crystal & functional & d$_{TS}$(O-C), breaking bond [Å] & ν$_{imag}$ of the transition state (magnitude, slab frozen) [1/cm] & net charge on the adsorbate at the saddle point (Bader partitioning) [e] & ZPE correction to the forward barrier [eV] \\
\hline
C–O bond scission in cyclo[CH(O)CHCHCHCH]* to give C5H5* and O* on Co(0001) & rev-vdW-DF2 & 1.81 & 445 & -1.11 & -0.04 \\